formula & symmetry & system & theory & result \\
\hline
Cd$_4$Te$_3$Se & P-43m, #215 & cadmium vacancy, in the growth that favours it most & r2SCAN+rVV10 with HSE06 band edges & formation energy in the +3 charge state with the Fermi level at the valence band maximum 2.12 eV; formation energy in the +2 charge state with the Fermi level at the valence band maximum 1.68 eV; formation energy in the +1 charge state with the Fermi level at the valence band maximum 2.30 eV; formation energy in the 0 charge state with the Fermi level at the valence band maximum 1.98 eV; formation energy in the -1 charge state with the Fermi level at the valence band maximum 2.19 eV; formation energy in the -2 charge state with the Fermi level at the valence band maximum 2.88 eV \\
In$_4$CdAs$_4$S & R3m, #160 & cadmium-on-indium antisite defect, site 3a at 0 0 0.4, in the growth that favours it most & r2SCAN+rVV10 with HSE06 band edges & formation energy in the 0 charge state with the Fermi level at the valence band maximum 0.43 eV; formation energy in the -1 charge state with the Fermi level at the valence band maximum 0.46 eV \\
Sn$_2$Ca$_5$As$_6$ & Pbam, #55 & calcium vacancy, site 4g at 0.13 0.57 0 & r2SCAN+rVV10 with HSE06 band edges & trap level E$_t$ − E$_v$ (0/-1) 0.01 eV; trap depth E$_c$ − E$_t$ (0/-1) 0.79 eV; trap level E$_t$ − E$_v$ (-1/-2) 0.05 eV; trap depth E$_c$ − E$_t$ (-1/-2) 0.75 eV \\
InRhLa (10-10) & P-62m, #189 & outermost layer La, subsurface Rh & r²SCAN & shift of the outer La atoms toward the vacuum, relative to the slab midplane -0.20 Å \\